Calculated properties

| crystal | space group | system | functional | result |
|---|---|---|---|---|
| orthorhombic Mg2ZnCdHf2O8 | Imm2 | on the lattice of Mg2ZnCdPt2O8 | PBE0 | computed bandgap energy 5.68 eV |
| K2AcLaO4 | P2/m | - | r2SCAN | directionally averaged hole effective mass (harmonic mean) 1.322 mₑ |